{"formula": "the reaction CHOH* → COH* + H* on Al-terminated Al3Ti(110)", "xc": "rev-vdW-DF2", "remark": "not checked against measurements", "reaction energy (each species adsorbed separately) [eV]": 0.14}
{"formula": "aqueous [MoCl3(OH)2(H2O)]⁻", "case": "octahedral, triplet", "xc": "B3LYP-D4/C-PCM with no outer waters", "highest harmonic wavenumber [cm-1]": 3815}
{"formula": "monoclinic HfO2", "case": "Rh atom occupying a Hf lattice site (Rh_{Hf}), M_tot = 1 μ_B at q = 0, M_tot = 0 μ_B at q = -1", "xc": "DFT-r2SCAN", "remark": "such values missed their lab check", "relaxation energy (charge 0, from the geometry of charge -1) [eV]": 0.73, "Huang Rhys factor (charge 0, from the geometry of charge -1)": 16, "effective phonon energy (charge 0, along the 0/-1 configuration coordinate) [meV]": 36, "relaxation energy (charge -1, from the geometry of charge 0) [eV]": 0.80, "Huang Rhys factor (charge -1, from the geometry of charge 0)": 17, "effective phonon energy (charge -1, along the 0/-1 configuration coordinate) [meV]": 37}
{"formula": "β-Si3N4(0001) slab terminated by 6.0 NH2 and 6.0 NH per square nanometer of surface", "case": "surface N atom (bonded to H and Si, and to Hf of the adsorbate; level with the adsorbate-free surface's top heavy atom) beside the adsorbed product of the step N-H* + N-Hf(NH2)3* → (N)2Hf(NH2)2* + NH3 (earlier: HfCl4 binds at N-H and loses Cl as HCl, then NH3 replaces the grafted group's Cl with NH2, releasing HCl (three times)), adsorbate coverage of 0.67 per nm²", "xc": "HSE06 ΔSCF on r²SCAN+rVV10 geometries", "remark": "its lab check passed, but had no case like this; the product may have lower forms", "core-level N 1s binding energy (from the vacuum level of the adsorbate-free surface, calibrated to one measured line) [eV]": 400.68, "core-level N 1s binding-energy shift (relative to the substrate's own line) [eV]": 0.24}